Calculated properties

cubic KBH4 (space group F-43m), (110) surface, 7.1 Å film | DFT (LDA) | surface energy: 0.36 J/m2
Fe5Co2Ni3(1 1 0) slab (space group P2/m), slab thickness = 6.4 Å | DFT-PBEsol | work function: 4.57 eV
CaCu5-type LaNi5 (space group P6/mmm) | optB88-vdW | net magnetic moment: 0.21 μB/atom
SiO2(0 1 0) slab (space group Pna2_1), slab thickness = 10.6 Å | DFT-PBE | electron affinity: 4.22 eV; vs expt.: SiO2 (phase not stated): electron affinity 0.9 eV
ScVMnCo (space group P4mm) | DFT-PBE (remark: doubtful: it includes the strain energy of another functional's geometry) | formation energy: -0.16 eV/atom
Fe3Ni2 (space group R-3m) | MACE-MPA-0 (machine-learned potential) | volume: 11.7 Å³/atom
Hg2ZnTe3 (space group C2) | DFT-r2SCAN | calculated widest gap near the Fermi level: 0.557 eV | calculated gap between filled and empty levels: 0.557 eV
MoPt2-type VNi2 | WC | density of states within about 0.2 eV of the Fermi level: 0.846 states/eV per atom | mean Fermi velocity: 3.517 10⁵ m/s
TaNbRu2 (space group P4/mmm) | DFT-r2SCAN | density of states within about 0.2 eV of the Fermi level: 0.796 states/eV per atom | mean Fermi velocity: 4.237 10⁵ m/s | shear modulus (Hill average): 90.34 GPa | Young's modulus (Hill average): 241.7 GPa | elastic constant C11: 437.4 GPa | elastic constant C12: 144.3 GPa
TaW2Mo2C5 (space group P3m1), Mn substituting for W (site 1 of 2), 16.7% Mn | DFT-PBEsol | lattice constant a: 2.903 Å | lattice constant c: 14.08 Å | mean distance from the doped site to its 6 nearest neighbours: 2.128 Å | change in volume per atom: -1.431 %
ordered KBr0.5Cl0.5 (space group P4/mmm), V_Cl (q = 0) center, 32-site supercell | PW91 | calculated widest gap near the Fermi level: 3.570 eV | calculated gap between filled and empty levels: 0.024 eV
Mn2InB2 (space group Cmmm), (100) surface, 4.3 Å film | DFT-PBEsol (remark: doubtful) | mean distance to the nearest neighbour: 2.032 Å | distance between the film's outermost nuclei: 3.072 Å | shortest distance between two atoms: 1.696 Å
ordered Cd0.5Zn0.5Se(11-20) slab (space group P3m1), slab thickness = 12.4 Å | HSE06@PBE | electron affinity: 4.01 eV
TiAsTe(1 0 0) slab (space group Immm), slab thickness = 3.5 Å | DFT (LDA) (remark: doubtful) | density of states within about 0.2 eV of the Fermi level: 0.339 states/eV per atom
AlCu (space group R-3m), Al_Cu (q = 0) center, 32-site supercell | DFT-PBE | density of states within about 0.4 eV of the Fermi level: 0.319 states/eV per atom
GaAlBAs3 (space group P3m1) | DFT-r2SCAN | volume: 19.8 Å³/atom